{"formula": "Zn5CdGeO8", "sg": "No. 71", "xc": "HSE06", "computed bandgap energy [eV]": 2.35}
{"formula": "XeF4", "sg": "No. 87", "case": "+4.5% shear deformation between [001] and [110]", "xc": "HSE06+D3", "computed bandgap energy [eV]": 5.31}